Computed values

## otherwise passivated Si(001)-(2×1):Cl surface, reaction H2O(g) → OH* + H* (dissociative adsorption) at the two atoms of one dimer (bare Si and bare Si), cell area 2.36 nm²
r2SCAN+rVV10 results
ZPE(TS) − ZPE(adsorbed reactants): -0.16 eV
zero-point correction to E_TS − E(separated reactants): -0.04 eV
ZPE contribution to the adsorption energy of the intact reactant: 0.12 eV
zero-point correction to the reaction energy (from the separated reactants to the product): 0.02 eV

## shorted metal-ferroelectric-metal structure of Pca2_1 Hf₀.₅Zr₀.₅O₂(001) with Ti-terminated TiN(111) as top and bottom electrodes, 8 cation planes thick, ordered alloy, rock-salt TiN strained to fit the film, abrupt single-domain model, polarization counted from cubic fluorite, polarized from bottom to top, with one O moved from the film's outermost layer into the electrode at the bottom interface, one per 79 Å², neutral cell, planes counted from the interface that the polarization points away from
r2SCAN+rVV10 results
remark: not checked against measurements; an electrode reconstructed; the vacancy moved or changed its form; the defect is spread over several sites; the film became distorted at an interface
LDOS at E_F (cation plane 7): 0.060 per eV per cation
LDOS at E_F (cation plane 8): 0.34 per eV per cation

## amorphous SiO₂ bearing 4.1 OH groups per square nanometer, C atom (in a molecule with no bond to the surface; bonded to 3 H and O; one of 3 alike) of intact adsorbed Si(nPr)(OMe)3, θ = 0.69 nm⁻²
r2SCAN ΔSCF on r2SCAN+rVV10 geometries results
remark: its lab check passed, but had no case like this; one small patch, and a learned potential made the glass; the surface is metastable, as it has a lower form
C 1s BE (vs. E_vac of the adsorbate-free surface, one-point calibration to experiment): 292.13 eV

## α-aluminum oxide (R-3c), interstitial S diffusion, path: the lowest for long-range travel, charge -2
GGA-PBEsol results
remark: not checked against measurements
diffusion barrier: 2.05 eV

## fluorinated silicate glass (SiOF) containing 7 at.% F (Si₃₆F₈O₆₈ cell), one NH3 molecule, energetically preferred site in one glass model, centered 1.19 Å from the nearest atom of the unperturbed network, closest approach N–Si at 1.97 Å, guest at rest
r2SCAN+rVV10 results
remark: the glass is a bond-switching model
highest harmonic frequency from the guest-only partial Hessian: 3550 1/cm
guest harm. vib. freq. (2nd highest, glass fixed): 3520 1/cm
harmonic vibrational frequency of the guest's 3rd highest mode with the glass atoms frozen: 3420 1/cm
guest harm. vib. freq. (4th highest, glass fixed): 1620 1/cm
guest harm. vib. freq. (5th highest, glass fixed): 1620 1/cm
guest harm. vib. freq. (6th highest, glass fixed): 1300 1/cm

## slab model of the orthorhombic Pca21 HfO₂ (001) surface (free-standing, 6 cation layers), polar axis c, in-plane lattice relaxed, with areas as cut, with 1 × (OH⁻ added on the positive face and H⁺ added on the negative face) per 26 Å² cell
one-shot HSE06 on r2SCAN+rVV10 orbitals and geometries results
remark: not checked against measurements; sensitive to the arrangement of H; the k-mesh can miss a band edge
ionization energy at the positive polar face: 7.27 eV
ionization energy of the negative polar surface: 7.14 eV
EA of the positively polarized surface: 2.09 eV
electron affinity (negative polarization face): 1.96 eV
theoretical band gap (counting any surface states): 5.2 eV

## lone Ru adatom on two epitaxial Pd monolayers strained to the in-plane lattice of the underlying W(110)
transition-state theory on RPBE with r2SCAN+rVV10's prefactor results
remark: not checked against measurements; the adatom is metastable, as it's lower once it enters or rearranges the surface; the added element's arrangement is assumed
hop frequency per pathway in the easiest direction at 25 °C: 2.5 s⁻¹
hop frequency per pathway in the easiest direction at 100 °C: 690 s⁻¹
hop frequency per pathway in the easiest direction at 250 °C: 420000 s⁻¹
hop frequency per pathway in the easiest direction at 400 °C: 1.4e+07 s⁻¹

## wurtzite Al₀.₇₅Sc₀.₂₅N(0001) film sandwiched between Ta-terminated TaN(111) electrodes under short-circuit conditions, 8-cation-layer film, minority cations ordered in zigzag chains, NaCl-type TaN electrodes strained to the film's lattice, monodomain, sharp interfaces
RPBE on r2SCAN+rVV10 geometries results
remark: the same calculation in HSE06 missed its lab check; an electrode reconstructed
electron Schottky barrier height with polarization pointing away from the interface: 1.31 eV
n-type Schottky barrier with polarisation pointing towards the interface: 1.53 eV
hole barrier height for polarization directed away from the interface: 2.42 eV
E_F − E_V at the interface that the polarisation points towards: 2.20 eV

## low-density amorphous InGaZnO₄ (5.24 g/cm³) with one O atom replaced by Cl, at an O position whose bonds measured 1.82 and 1.89 Å to Ga and 2.03 Å to Zn before the defect was introduced
HISS results
remark: a learned potential made the glass; not checked against measurements; one site in one model
O vacancy filling energy relative to ½Cl₂ (q = 0 empty, q = +1 filled, E_F at the CBM, negative if exothermic): -3.16 eV
O vacancy filling energy relative to ½Cl₂ (q = +2 empty, q = +1 filled, E_F at the CBM, negative if exothermic): -3.05 eV

## the reaction CH2CHO* + O* → CH2CO* + OH* on Mo(110)
optB88-vdW//rev-vdW-DF2 results
remark: the same calculation in rev-vdW-DF2 missed its lab check
activation energy relative to the separately adsorbed reactants: 1.66 eV

## gas-phase reaction Hf(MeCp)2Me(OMe) + HF → Hf(MeCp)2MeF + MeOH
PBE0-D3(BJ) results
remark: not checked against measurements
reaction enthalpy change, ΔH_rxn (298 K): -48.5 kJ/mol
entropy change of the reaction at 298 K and 1 bar: 26 J/(mol K)

## w-AlN:Sc with Sc at 12.5% of cation sites, fully relaxed, single Al₄₂Sc₆N₄₈ SQS, single domain
r²SCAN results
elastic constant C11: 364 GPa
elastic constant C12: 142 GPa
elastic constant C13: 119 GPa
elastic constant C33: 309 GPa
elastic constant C44: 113 GPa

## the gas-phase dissociation CoCl2(OH2) → CoCl2 + H2O
r2SCAN-D4//ωB97X-D3(BJ) results
remark: not checked against measurements
0 K bond dissociation energy: 0.67 eV

## 3C-silicon carbide, K replacing Si
r²SCAN results
remark: this charge state isn't settled
r_min(K–C), charge state q = +1: 2.32 Å
potassium displacement from the lattice site in the +1 charge state: 0.04 Å

## hafnon (hafnium silicate), vacancy-vacancy pair (V_Si–V_O), charge -3, spin 1/2, about Cs symmetry, nucleus: Hf with 7 O at 1.98 to 2.37 Å, 3.64 Å from the atom with the most spin
r2SCAN on HSE06 geometries results
remark: hardly checked against measurements for such a metal; the orbital term is left out, and may be large; the isotropic part lacks core polarization
¹⁷⁷Hf Fermi contact hyperfine interaction: 98.2 MHz
¹⁷⁷Hf anisotropic hyperfine parameter b (A∥ = a + 2b): 6.85 MHz

## cobalt disilicide (CoSi₂) (Fm-3m), Pd replacing Co
GGA-PBEsol results
remark: not checked against measurements
formation energy above that of the most favorable Pd site, at the Co-rich extreme where the formation energy of a native defect falls to zero: 0.00 eV
formation energy above that of the most favorable Pd site, at the Si-rich extreme where the formation energy of a native defect falls to zero: 0.00 eV
formation energy relative to the most stable Pd site, at the midpoint of the chemical potential range: 0.00 eV